First-principles data

Calculations on the ligand transfer F* + Hhfac → hfac* + HF, which hands hfac to a top Ga atom (originally bonded to 3 F and 2 O) on fluorinated β-Ga2O3(010), with 11.6 F per nm² (1.37 nm² cell) with transition-state theory on ωB97M-V//r2SCAN+rVV10 (remark: r2SCAN+rVV10 missed its lab check on barriers; a lower path may exist; the products lie above the transition state; the surface is metastable, as it has a lower form) yield a log10 of the rate constant (s⁻¹) from the adsorbed state at 150 °C of 4.4, a log10 of the rate constant (s⁻¹) from the adsorbed state at 250 °C of 5.9 and a log10 of the rate constant (s⁻¹) from the adsorbed state at 350 °C of 7.0.

Calculations on a free-standing (110) film of 6 cation layers cut from tetragonal (P42/nmc) HfO2 (indexed on a 3.6 × 3.6 × 5.2 Å cell, at +1.5% biaxial strain, bare, held to its symmetry) with r2SCAN+rVV10 (remark: this method missed its lab check; keeps its phase only while its symmetry is held) yield a surface relaxation of the metal-layer spacing d_1,2 compared with the bulk crystal (first layer outermost, mean of both surfaces) of 2.2 %, a surface relaxation of the metal-layer spacing d_2,3 compared with the bulk crystal (first layer outermost, mean of both surfaces) of 1.1 % and a surface relaxation of the metal-layer spacing d_3,4 compared with the bulk crystal (first layer outermost, mean of both surfaces) of 0.6 %.

With HSE06 on r2SCAN geometries, we obtain for GaN in the P63mc structure containing 9.2×10²⁰ magnesium impurities per cubic centimeter on 2.08% of the gallium lattice positions (neutral dopants in a periodic supercell, undoped r2SCAN lattice parameters, without SOC) (remark: not checked against measurements) a band velocity renormalization v/v_undoped at the Fermi surface (corrected for Brillouin-zone folding) of 1, a spectral weight retained by the unfolded band at EF of 92 %, a Mg-projected weight of the band at EF of 0.5 % and a projection of the pristine host band onto the atom the dopant replaces, at the Fermi surface of 0.5 %.

Calculations on MoCl5 adsorbed on a full inhibitor layer of thiophene (bound by thiophene → C4H3S* + ½ H2; 3.9 per nm²), less one molecule per cell, on bare TiN(100) surface (surface cell area 1.78 nm²) with transition-state theory on rev-vdW-DF2//r2SCAN+rVV10 (remark: not checked against measurements; its electronic state is in doubt; with estimated vibrations) yield a molecular desorption activation energy from the local Arrhenius slope at 400 °C of 3.16 eV, a log10 of the first-order rate constant for molecular desorption in s⁻¹ at 250 °C of -11.2, a log10 of the first-order rate constant for molecular desorption in s⁻¹ at 400 °C of -4.4 and a log10 of the first-order rate constant for molecular desorption in s⁻¹ at 550 °C of -0.1.

Calculations on the reaction HCl(g) → Cl(surface) + 1/2 H2(g) on InP(110) slab, initially bare, with Cl surface coverage of 5.4 atoms per square nanometre (1.47 nm² supercell) with RPBE//r2SCAN+rVV10 (remark: r2SCAN+rVV10 missed its lab check on metals; a rebuilt layer, which a real surface needn't reach) yield an integral reaction energy at this coverage, averaged from zero coverage of -0.61 eV.

Calculations on Cu(acac)2 adsorbed on Al-terminated θ-CuAl2(001) precovered with 3.8 CH3 per nm² (1.83 nm² cell, acac: acetylacetonate) with RPBE//rev-vdW-DF2 (remark: the same calculation in rev-vdW-DF2 missed its lab check on clean surfaces; the surface itself rearranges; it may split as it lands; the search may have missed a lower arrangement of the layer) yield an adsorption energy, with more negative values meaning stronger binding of -1.16 eV.

With LAK on r2SCAN geometries, we obtain for a Zn atom (bonded to 4 O at 1.97 to 2.05 Å) in amorphous In-Zn oxide (In:Zn = 1:1) (defect-free, quenched sample 4) (remark: such values missed their lab check; a learned potential made the glass; the sign means little, as η is near 1) a ⁶⁷Zn quadrupolar coupling constant C_Q of 13.1 MHz.

With B2GP-PLYP-D3(BJ)//ωB97X-D3(BJ), we obtain for gaseous MoO2Cl(OMe) (name: chloro(methoxo)dioxomolybdenum) (remark: not checked against measurements; spin-contaminated) a vertical IE of 11.72 eV.

With r2SCAN+rVV10, we obtain for the etch reaction NiCl2(s) + 2 SMe2(g) → NiCl2(SMe2)2(g) of bulk crystalline NiCl2 (R-3m) (remark: another spin state is close in energy) a ΔE_overall per atom removed of 0.22 eV.

Calculations on one impact of a neutral 25 eV Ne atom on GaN(0001), with three Cl for every four top Ga atoms (incident along the normal, on a line that passes 1.42 Å from Cl 1.8 Å above the top and 0.16 Å from Ga 0.1 Å below the top, slab at 0 K) with r2SCAN molecular dynamics (remark: one trajectory, not a mean) yield a peak recoil kinetic energy of any single Cl atom in the slab of 3.51 eV.

Calculations on a recoiling C atom in C (Fd-3m) (bonded to 4 C, 184-atom cell at 0 K, kicked about 3° off [111], 3° from pointing at a bonded neighbour, on a line that passes 0.1 Å from the C atom 1.5 Å ahead, one trajectory after a recoil of 35.7 eV) with PBEsol on r2SCAN geometries (remark: not checked against measurements; run without spin, though a magnetic state lies lower) yield a stored defect energy after relaxation of 15.93 eV.

With LC-ωPBE-D3(BJ)/SMD//B3LYP-D4 with no outer waters, we obtain for the aqueous conversion of [Sn(H3SiO4)(H2O)4]⁺ (roughly square pyramidal, singlet, ligand bound by 1 O, protonated at O ×3) to [Sn(H3SiO4)(H2O)3]⁺ (seesaw, singlet, ligand bound by 1 O, protonated at O ×3) (balanced by liquid water; ligand, in any protonation state: silicate) (remark: not checked against measurements) a Gibbs energy change under standard-state conditions at 25 °C of -14.0 kJ mol⁻¹.

Calculations on a Zn atom (bonded to 4 O at 1.90 to 2.20 Å) in amorphous In-Zn oxide (In:Zn = 1:3) (defect-free, quenched sample 1) with r²SCAN (remark: such values missed their lab check; a learned potential made the glass) yield a ⁶⁷Zn quadrupolar coupling constant C_Q of 25.2 MHz and an EFG asymmetry parameter η of 0.22.

With binary-encounter-Bethe (BEB) theory on Hartree-Fock orbitals with an ωB97M-V threshold, we obtain for gaseous Ga(EtCp)Me (name: (ethylcyclopentadienyl)(methyl)gallium) (remark: not checked against measurements) an ionization rate constant Kiz for Maxwellian electrons at Te = 2 eV of 1.3e-15 m³/s, an ionization rate constant Kiz for Maxwellian electrons at Te = 3 eV of 7.2e-15 m³/s, an ionization rate constant Kiz for Maxwellian electrons at Te = 5 eV of 3.7e-14 m³/s and an ionization rate constant Kiz for Maxwellian electrons at Te = 10 eV of 1.7e-13 m³/s.

With r²SCAN, we obtain for wurtzite Al0.75Sc0.25N with Y on 8.33% of the cation sites (stress-free, one quasi-random Al32Sc12Y4N48 cell, single domain) (remark: not checked against measurements) a piezoelectric stress constant e33 of 2.30 C/m2, a piezoelectric stress constant e31 of -0.71 C/m2, a piezoelectric stress constant e15 of -0.29 C/m2 and a thin-film piezoelectric stress constant e31,f (clamped) of -2.00 C/m2.

Calculations on the etch step (*Si)SiHCl2 + HCl(g) → *SiH + SiHCl3(g) (HCl breaking the last Si-Si back bond) on Si(111), with one H on each top Si atom (1.15 nm² cell) with HSE06-D3(BJ)//r2SCAN+rVV10 with a CCSD(T) cluster correction (remark: not checked against measurements) yield an E_ads of the reactant (negative if bound) of -0.20 eV, a ΔE (separated reactants → separated products) of -0.49 eV, an E(adsorbed products) − E(separated reactants) of -0.82 eV and a desorption energy of the gas-phase product of 0.33 eV.

Calculations on C54 TiSi2(001) with one adsorbed Al atom per cell (157 Å² surface cell, with a the shortest axis and c the longest) with LAK + Boltzmann transport (remark: the same calculation in r2SCAN missed its lab check on pure metals; the bare face reconstructs in this cell) yield a non-specularity 1 − p of electron scattering (0 if specular) of 0.492, a dρ/d(1/t) per surface in the thick-film limit, averaged over transport directions of 8.06 μΩ cm nm, a resistivity size-effect coefficient per surface, Δρ × t, thick-film limit, transport along [100] of 8.58 μΩ cm nm, a resistivity size-effect coefficient per surface, Δρ × t, thick-film limit, transport along [010] of 7.52 μΩ cm nm, a σ_diff per defect of 35.4 Å² and an added resistivity × thickness versus the clean surface, scaled to one defect per nm² of 5.80 μΩ cm nm.

Calculations on the reaction O-H* + Hf(OtBu)4 → O-Hf(OtBu)3* + tBuOH (first ligand exchange) on hydroxylated α-Al2O3(0001) surface (15.3 bridging OH nm⁻²) (1.37 nm² supercell) with RPBE//r2SCAN+rVV10 (remark: r2SCAN+rVV10 missed its lab check on barriers; crowded by its periodic images) yield an activation barrier relative to the adsorbed state of 0.53 eV, a transition state energy with respect to the isolated reactants of 2.53 eV and a reverse barrier height with respect to the products in their adsorbed state of 0.56 eV.

Calculations on carbon-site boron (B_{C}) in 4H-SiC (P63mc) (4H polytype, quasicubic carbon site, -1 charge state, defect density 1 × 10²⁰ cm⁻³, without phonon-electron scattering) with PBEsol (partly with r2SCAN force constants) + T-matrix and Boltzmann transport (remark: the same calculation in r2SCAN missed its lab check on dopants that give free carriers; the change in the bonds probably reaches beyond the atoms calculated) yield an average defect scattering rate of 2 THz phonons from mass contrast alone of 0.00015 ns⁻¹, an average defect scattering rate of 3 THz phonons from mass contrast alone of 0.00075 ns⁻¹, an average defect scattering rate of 4 THz phonons from mass contrast alone of 0.0024 ns⁻¹, an average defect scattering rate of 6 THz phonons from mass contrast alone of 0.014 ns⁻¹, an average defect scattering rate of 8 THz phonons from mass contrast alone of 0.061 ns⁻¹ and an average defect scattering rate of 12 THz phonons from mass contrast alone of 0.073 ns⁻¹.

With r2SCAN+rVV10, we obtain for a T-phase (P42/nmc) Hf0.5Zr0.5O2 (100) film with 8 layers of metal ions and vacuum on both sides (3.6 × 3.6 × 5.2 Å cell setting, Hf/Zr ordered in alternate layers, 3 O removed per 37 Å² of each surface and 2 F added per atom removed) (remark: not checked against measurements; it may have no barrier to the lower form; only metastable) a ⟨d_bond⟩ in cation layer 7 from the higher-E_vac face of 2.139 Å and a ⟨d_bond⟩ in cation layer 8 from the higher-E_vac face of 2.057 Å.

With LAK on r2SCAN geometries, we obtain for a Zn atom (neighbours O at 1.93, 1.98 and 2.03 Å; H at 1.73 Å; nearest metal Zn at 3.04 Å; 1.73 Å from the defect) at an O vacancy holding one H (charge 0; as H on metal; the missing O was bonded to 1 Ga and 3 Zn; nearest metals Ga at 1.8 Å, Zn at 1.9 Å, Zn at 2.4 Å, Zn at 2.7 Å and Ga at 2.9 Å) in amorphous In-Ga-Zn oxide (In:Ga:Zn = 1:3:6) (remark: a learned potential made the glass; it may ionize in a larger cell; this form is never the stable one in HSE06) a s-orbital spin population in the atom's PAW sphere of 0.019 electrons, an atomic p spin population (PAW sphere) of 0.019 electrons and a d contribution to the atomic spin moment inside the PAW sphere of 0.004 electrons.

Calculations on (CH3)3CNH2 adsorbed on Ru(0001) precovered with 2.5 acac per nm² (1.59 nm² cell, acac: acetylacetonate) with r2SCAN+rVV10//rev-vdW-DF2 (remark: the same calculation in rev-vdW-DF2 missed its lab check on clean surfaces) yield an adsorption energy, with more negative values meaning stronger binding of -1.08 eV.

With RPBE//rev-vdW-DF2, we obtain for CH3I adsorbed on the Si/Ti termination of Ti5Si3(0001) (remark: the same calculation in rev-vdW-DF2 missed its lab check; its magnetic state may differ from rev-vdW-DF2's; the program warned about an electronic state; some starts fell apart, so it may be short-lived) an adsorption energy, with more negative values meaning stronger binding of -0.50 eV and a formation energy E_f with respect to gaseous CH4, HI and H2 of 0.23 eV.

With ωB97X-D3(BJ), we obtain for gaseous ZnCl2(NMe3)⁺ (doublet, in loosely held pieces, cation of: dichloro(trimethylamine)zinc) a shortest Zn–Cl interatomic distance of 2.066 Å and a Zn–N distance of 5.383 Å.

Calculations on bcc Mo with PBEsol + Boltzmann transport with electron-phonon scattering yield a phonon contribution to the electrical resistivity at 295 K of 5.19 μΩ-cm and an electron mean free path at 295 K, ρλ/ρph of 11.3 nm.

With r2SCAN+rVV10, we obtain for the reaction Si-Si + HF → Si-F + H-Si of one molecule with one Si-Si bond in hydrogenated amorphous SiC with 42 atomic percent hydrogen (simulated as Si40C44H60) (at one 2.47 Å bond picked for a low transition state, with the attacked Si bonded to 3 C and 1 Si, and the leaving Si to 3 C and 1 Si at angles of 101°, 110° and 119° to the bond, before the molecule comes) (remark: the glass is a bond-switching model) a net charge on the attacked Si by Bader partitioning of 2.02 e and a QTAIM charge of the leaving Si atom of 1.96 e.

With PBE0-D3(BJ)/SMD//B3LYP-D4, we obtain for the aqueous reaction HF + H4O4Si2 (SMILES O[Si]1(O)O[SiH2]O1) → SiF(OH)2(OSiH2OH) (1 molar in pure water, molecules treated as undissociated, explicit solvent omitted) (remark: checked against only a few measurements; the continuum hydrates HF too weakly) a ΔrG(25 °C) of -114.9 kJ mol⁻¹.

With rev-vdW-DF2 with spin-orbit coupling, we obtain for a 3-layer stack of WSi2N4 in AbBcBbA BaAcAaB AbBcBbA stacking (anion positions in capital letters, lowest atomic plane first) (remark: not checked against measurements) an average electrostatic potential at the atoms of layer 2 relative to those of layer 1 (layers numbered from the bottom) of 5.4 mV and an average electrostatic potential at the atoms of layer 3 relative to those of layer 2 (layers numbered from the bottom) of -5.4 mV.

With r²SCAN, we obtain for a Si dangling bond (backed by two N and one O) with added F near the interface of Si4O5N2 on Si(001) (at a depth of 1.9 Å in amorphous Si4O5N2 from interface 1) (remark: one site in one model; the site was built around H, so may be tight; a lower structure may be missing; not checked against measurements) a binding energy (positive if bound) relative to interstitial F 4.7 Å into the amorphous Si4O5N2 (Fermi level at the VBM of Si) of 2.63 eV, a binding energy (positive if bound) relative to interstitial F 4.7 Å into the amorphous Si4O5N2 (Fermi level at mid-gap of Si) of 2.63 eV and a binding energy (positive if bound) relative to interstitial F 4.7 Å into the amorphous Si4O5N2 (Fermi level at the CBM of Si) of 2.56 eV.

Calculations on an In atom (bonded to 5 O at 2.02 to 2.24 Å) in amorphous In-Ga-Zn oxide (In:Ga:Zn = 3:1:2) (defect-free, quenched sample 4) with HSE06 on r2SCAN geometries (remark: such values missed their lab check, which had only other elements; a learned potential made the glass) yield a QCC C_Q for In-115 of -113 MHz.

With PBE0-D3(BJ)//ωB97X-D3(BJ), we obtain for the gas-phase dissociative ionization e⁻ + Si2H3 → SiHSiH⁺ + H + 2 e⁻ (parent molecule: disilenyl radical) (remark: not checked against measurements) a thermochemical threshold at 0 K of 10.15 eV.

With PBE0-D3(BJ)//ωB97X-D3(BJ), we obtain for dissociative electron capture by gaseous NbOBr3 to give NbBr3 + O⁻ (remark: not checked against measurements) a thermochemical threshold at 0 K of 5.90 eV.